formula & space group & system & method & remark & result \\
\hline
rutile TiO$_2$ & P4$_2$/mnm & V$_{\mathrm{O}}$-Ga$_{\mathrm{Ti}}$, charge +2, spin 1/2, about C1 symmetry, nucleus: Ti with 6 O at 1.90 to 2.01 Å, 4.44 Å from the atom with the most spin & r²SCAN on HSE06 geometries & - & ⁴⁷Ti QCC -14.8 MHz; spin density integrated over the atom's Voronoi cell 0.000 electrons \\
NbP & I4$_1$md & free-standing (100) slab, 0.67 nm thick,, 4-atomic-layer slab, ordered H adsorption on the top side at a coverage of 2.6 × 10¹⁴ atoms/cm² & r²SCAN & - & separation of atomic planes 1 and 2 from the top after relaxation 1.555 Å; separation of atomic planes 2 and 3 from the top after relaxation 1.742 Å; separation of atomic planes 3 and 4 from the top after relaxation 1.552 Å \\
amorphous Ga-Zn-O with Ga:Zn = 1:1 & - & Zn atom (with a share of the trapped electrons; neighbours O at 1.91 and 1.97 Å; nearest metal Ga at 2.41 Å; 2.61 Å from the defect) at interstitial H (charge -1; as a hydroxyl; nearest metals Zn at 2.4 Å, Ga at 2.5 Å, Ga at 2.6 Å, Zn at 2.6 Å and Ga at 2.9 Å) & r²SCAN ΔSCF & not checked against measurements; a learned potential made the glass; metals trap two of the electrons; without the cell's charged background, about 0.2 eV higher per unit of positive charge & ΔBE(Zn 2p) relative to the Zn mean in the defect-free film 0.10 eV \\
β-Ga2O3 & C2/m & Pd on Ga's site, octahedral Ga site, charge +1, no free-carrier scattering, 1e20 defects/cm³, averaged over directions & PBEsol (partly with r²SCAN force constants) + T-matrix and Boltzmann transport & the same calculation in r2SCAN missed its lab check on dopants that give free carriers; the defect's scattering is probably a little low & κ$_L$ (300 K, boundary MFP 20 nm) 5.52 W m⁻¹ K⁻¹; κ$_L$ (300 K, boundary MFP 100 nm) 8.91 W m⁻¹ K⁻¹; κ$_L$ (300 K, boundary MFP 1000 nm) 13.4 W m⁻¹ K⁻¹ \\
amorphous HfO2 on amorphous In3GaZn2O8 & - & Hf atom (bonded to 6 O at 1.95 to 2.42 Å; 2.2 Å from the defect's centre; 5.0 Å into the amorphous HfO2 from the other interface) at an O vacancy (charge +2; 5.5 Å into the amorphous HfO2 from the interface) in a stack & PBEsol ΔSCF on HSE06 geometries & atoms' shifts narrowly missed their lab check; one small model of the interface; includes a wider rearrangement of the stack; atoms move off their sites; the frozen core made Hf's shifts 21% too large in test molecules & Hf 4f XPS peak shift toward higher binding energy from the average position inside the amorphous HfO$_2$ before the defect is introduced 0.13 eV; initial-state contribution to the Hf 4f core-level shift relative to the mean line position inside defect-free amorphous HfO$_2$ 0.09 eV; core-hole screening part of the hafnium 4f XPS peak shift from the mean position inside the defect-free amorphous HfO$_2$ layer 0.04 eV \\
amorphous Ga-Zn-O with Ga:Zn = 5:1 & - & O atom (bonded to 3 Ga at 1.87 to 1.94 Å), undefected host, quenched structure no. 7 & LAK on r²SCAN geometries & such values missed their lab check; a learned potential made the glass & C_Q (e²qQ/h) of ¹⁷O 4.69 MHz \\
H-covered Nb(110) at a coverage of 4.3 H atoms/nm², starting from the clean surface & - & removal of one surface atom as Nb(g), surface area of 0.92 nm² per cell & RPBE//r²SCAN+rVV10 & not checked against measurements; an upper bound & lowest-energy removal cost among the sites examined, any ligands taken off the surface 7.59 eV \\
interstitial H in amorphous In2O3 (in cells of 150 atoms) & - & model 5 (150 atoms/cell) & HSE06 (relaxed in HSE06) & a learned potential made the glass; not checked against measurements; the RPA puts such levels lower in energy & (+1/-1) transition level below the conduction band minimum (most stable site for each charge state, hydride only for charge -1) -1.52 eV; depth of the thermodynamic transition level ε(+1/-1) below the CBM, using the most stable site for each charge -1.33 eV \\
single Mn adatom on free-standing pristine monolayer 1H-WSe$_2$ under 4% biaxial tensile strain & - & transition-state structure for through-plane migration across the sheet & r²SCAN+rVV10 & - & out-of-plane distance from the center plane of the sheet 2.04 Å; Bader partial charge of manganese 0.81 e; Hirshfeld spin moment of Mn 3.89 μ_B; net magnetic moment (spin) 3 μ_B; nearest-neighbour Mn–Se distance 2.25 Å; nearest-neighbour Mn–W distance 2.50 Å \\
the gas-phase reaction TaF5(NMe3) → TaF5 + NMe3 & - & - & a collision-limit estimate on ωB97M-V//PBE0-D3(BJ) & not checked against measurements & log10(k∞,max/s⁻¹) at 200 °C 2.8 \\
bare (0001) surface of α-Al$_2$O$_3$ & - & N atom (bonded to 2 C and Ta) of intact adsorbed Ta(NtBu)(NEt2)3, adsorbate coverage of 0.73 per nm² & PBEsol ΔSCF on r²SCAN+rVV10 geometries & its lab check passed, but had no case like this; partly dissociated, with a bond stretched by over 18% & BE(N 1s) relative to E$_{vac}$ of the surface prior to adsorption (single-line experimental calibration) 403.43 eV \\
a-Si$_2$N$_2$O slab carrying 1.7 NH$_2$, 3.4 OH and 3.4 NH per nm² of surface & - & etch step (*N)(*O)2SiF + H2O(g) → (*N)(*O)SiF(OH) + *OH (H2O breaking the Si-O back bond), at the Si initially bonded to F (1.59 Å), O (1.62 Å), O (1.62 Å) and N (1.70 Å), breaking its 1.62 Å bond, 1.18 nm² cell & RPBE//r²SCAN+rVV10 & not checked against measurements; its edge-sharing tetrahedra may be unusually reactive; one patch of a glass that a learned potential made; one site of one small amorphous model; the surface is metastable, as it has a lower form & ΔE$_{rxn}$ from isolated reactants to product 0.30 eV \\
rock salt PbSe & - & P$_{\mathrm{Se}}$ defect & HSE06 & this method missed its lab check & maximum stable charge state, q$_{max}$ 0.00 e; minimum stable charge state -1 e \\
zircon-type HfSiO$_4$ & - & Ti$_{\mathrm{Hf}}$-Si$_{\mathrm{Hf}}$, charge +1, spin 1/2, about C1 symmetry, nucleus: Ti with 7 O at 1.88 to 2.17 Å, part of the defect, 5.41 Å from the atom with the most spin & r²SCAN on HSE06 geometries & not checked against measurements & ⁴⁷Ti QCC 22.1 MHz \\
AlNi & Pm-3m & vacancy-mediated Cr diffusion, substitutional on the Ni site, paired with a Ni vacancy, chemical potentials limited by the elemental phases or spontaneous vacancy formation, competing compounds neglected & PBEsol on r²SCAN geometries & the same calculation in r2SCAN missed its lab check; an upper bound; diffusion in real samples may be far faster & activation energy of diffusion with equilibrium vacancies, Ni-rich 3.75 eV; activation energy of diffusion with equilibrium vacancies, Al-rich 2.63 eV \\
amorphous Ga-Zn-O with Ga:Zn = 2:1 & - & Ga atom (bonded to 5 O at 1.82 to 2.03 Å), undefected host, quenched structure no. 3 & LAK on r²SCAN geometries & such values missed their lab check; a learned potential made the glass & ⁷¹Ga quadrupolar coupling constant C_Q -12.5 MHz \\
wurtzite ZnO & P63mc & Ba on Zn's site, neutral, 1e20 defects/cm³ & r²SCAN + T-matrix and Boltzmann transport & this method missed its lab check & average rate of phonon scattering by defects at 1.5 THz 210 ns⁻¹; average rate of phonon scattering by defects at 2 THz 89 ns⁻¹; average rate of phonon scattering by defects at 3 THz 64 ns⁻¹; average rate of phonon scattering by defects at 4 THz 51 ns⁻¹ \\
H* on Si-terminated NiSi$_2$(111) pre-covered with 7.8 H nm⁻² & - & in-plane cell area 1.15 nm² & r²SCAN+rVV10//rev-vdW-DF2 & the same calculation in rev-vdW-DF2 missed its lab check on clean surfaces & formation energy relative to H$_2$(g) 0.02 eV; weakening of adsorption relative to the clean surface (positive if weaker) 0.43 eV \\
RuF5* → RuF4* + F* on Ru(0001) precovered with 11.8 F/nm² & - & slab area 1.02 × 10⁻¹⁴ cm² per cell & harmonic transition-state theory on r²SCAN+rVV10//rev-vdW-DF2 & the same calculation in rev-vdW-DF2 missed its lab check on clean surfaces' barriers; an adsorbed state may be short-lived; the barrier may be too high, as the path starts above the reactants' lowest state; may be too fast, as any rise to the separated fragments isn't counted & log10 k$_{fwd}$ (s⁻¹) at 200 °C 6.1; log10 k$_{fwd}$ (s⁻¹) at 300 °C 7.5; log10 k$_{fwd}$ (s⁻¹) at 400 °C 8.6 \\
Ti$_5$Si$_3$ & P6$_3$/mcm & S at a vacancy trap on the Ti sublattice, lowest in energy of the symmetry-distinct Ti sites, S–Ti coordination number 5 & r²SCAN & - & lowest of the three local vibrational mode energies of S (host atoms fixed) 31 meV; second-lowest of the three local vibrational mode energies of S (host atoms fixed) 46 meV; vibrational quantum hν of S in a rigid host (stiffest of three modes) 47 meV \\
Si self-diffusion along the Σ3 (112)[1-10] symmetric tilt grain boundary in diamond-cubic Si & - & Q = 0 & HSE06 & not checked against measurements & Arrhenius activation energy for diffusion along [1-10], including any point-defect formation term 2.95 eV; Arrhenius activation energy for diffusion along [11-1], including any point-defect formation term 4.09 eV \\
MgZn7Se8 & F-43m & interstitial B, an ordered alloy & DD-RSH-CAM & a lower state may be missing; the guest may have taken a host atom's site; this method missed its lab check & maximum stable charge state, q$_{max}$ 3 e \\
hydrogenated amorphous silicon carbide (SiC:H) with 42% H (modelled as Si40C44H60) & - & reaction Si-H + HBr → Si-Br + H2 of one molecule with one Si-H bond, at one 1.48 Å bond picked as typical, with the attacked Si bonded to 1 H, 1 C and 2 Si, and the leaving H to 1 Si & r²SCAN+rVV10 & the glass is a bond-switching model; other bonds change too; the molecule is no longer intact at the start; includes a lasting rearrangement of the glass & zero-point energy correction to the pre-reaction complex energy (relative to the free gas and the empty glass) 0.08 eV \\
ZrSSe(S-Zr-Se)/HfSe$_2$ in AbC AbC stacking, ZrSSe on top and its atoms listed from the bottom & - & stacking written from the bottom layer up, anion sites capitalized, lattice mismatch fully accommodated by strain & HSE06-D3(BJ) on r²SCAN+rVV10 geometries & not checked against measurements & potential step ΔV (upper minus lower vacuum) -60.2 mV \\
RhCl(PF3)2* → Rh(PF3)2* + Cl* on Rh(111) precovered with 15.9 Zn/nm² & - & slab area 1.57 × 10⁻¹⁴ cm² per cell & harmonic transition-state theory on optB88-vdW//rev-vdW-DF2 & the same calculation in rev-vdW-DF2 missed its lab check on clean surfaces' barriers; it may split as it lands; may be too fast, as any rise to the separated fragments isn't counted & log10 k$_{fwd}$ (s⁻¹) at 200 °C 11.6; log10 k$_{fwd}$ (s⁻¹) at 300 °C 11.8; log10 k$_{fwd}$ (s⁻¹) at 400 °C 11.9 \\
O atom in an interstitial position near the boundary between orthorhombic Hf$_{0.5}$Zr$_{0.5}$O$_2$(100) and amorphous SiO$_2$ & - & 1.6 Å into the orthorhombic Hf0.5Zr0.5O2 from interface 2, bonded to 2 Hf + 1 O + 1 Zr at charge +2, bonded to 1 Hf + 2 Zr at charge -2 & r²SCAN & one site in one model; one charge is only metastable; its depth differs with its charge; the same calculation in HSE06 missed its lab check & Fermi energy, from the orthorhombic Hf$_{0.5}$Zr$_{0.5}$O$_2$ VBM, at which charge states +2 and +1 are equally stable -0.23 eV \\
regular Si-Si bond near the interface of SiO$_2$ on relaxed Si$_{0.25}$Ge$_{0.75}$(001) & - & in the Si$_{0.25}$Ge$_{0.75}$, 0.7 Å away from interface 2 & HISS & one site in one model; shallow levels aren't counted & thermodynamically stable charge state for all Fermi levels in the Si$_{0.25}$Ge$_{0.75}$ gap 0.00 e \\
hydroxyl-covered monoclinic HfO$_2$(001) with a bridging OH density of 7.6 × 10¹⁴ cm⁻² & - & C atom (in C12H29N3Ta; bonded to N and 3 C) of the adsorbed product of the step O-H* + Ta(NtBu)(NEt2)3 → O-Ta(NtBu)(NEt2)2* + HNEt2, adsorbate coverage of 0.95 per nm² & r²SCAN ΔSCF on r²SCAN+rVV10 geometries & its lab check passed, but had no case like this; the product may have lower forms & BE(C 1s) relative to E$_{vac}$ of the surface prior to adsorption (single-line experimental calibration) 290.62 eV \\
Si$_3$H$_8$_ad → SiH$_3$SiH$_2$_ad + SiH$_3$_ad on F-precovered TaSi$_2$(10-12) (Si-term., 15.7 F_ad/nm²) & - & in-plane cell area 1.53 nm² & harmonic transition-state theory on rev-vdW-DF2 & this method missed its lab check on clean surfaces' barriers; the layer has a lower arrangement that the search missed; the surface itself rearranges; counts from the reactant's rearranged layer; the search may have missed a lower arrangement of the layer; may include a further rebuilding of the surface; no saddle, and the path may rise further & decadic logarithm of the reactive sticking coefficient at 300 °C in the absence of blocking by the layer -21.7 \\
ordered Ga$_{0.5}$Al$_{0.5}$Sb & P-4m2 & I$_{\mathrm{Sb}}$ defect, ordered alloy & r²SCAN+rVV10 & - & nearest-neighbour distance d$_{NN}$ of I (neighbour: Al), charge 0 2.78 Å; off-centre displacement of the I atom at charge 0 0.08 Å \\
clean Ag(111) & - & ordered monolayer of the alcohol C12H26O (R-OH → RO* + ½ H2, R = dodecyl) & BEEF-vdW on rev-vdW-DF2 geometries & this kind of calculation missed its lab check & molecular areal density of lowest energy per molecule (candidates 3.97, 4.63 and 5.56) 3.97 molecules/nm² \\
a parallel bilayer of CdI2-type ZnBr2 on ZrS2 in AbC BcA stacking & - & sites lettered from the bottom, anions in capitals, strained to a common lattice & HSE06 on r²SCAN+rVV10 geometries & not checked against measurements & calculated band-gap energy 2.1 eV \\